DFT results

- GaAs, defect pair of a gallium-on-arsenic antisite and a nitrogen atom occupying an arsenic lattice site (Ga_As–N_As), charge 0, spin 1, about Cs symmetry, nucleus: As with 4 Ga at 2.45 to 2.47 Å, 4.02 Å from the atom with the most spin, mean of 2 alike, the lower in isotropic coupling's size of 2 such: DD-PBE0 on HSE06 geometries (remark: the ground state is unsure; the isotropic part lacks core polarization) isotropic hyperfine coupling to arsenic-75 19.7 MHz, b(⁷⁵As) (anisotropic hf term, A∥ = a + 2b) 7.54 MHz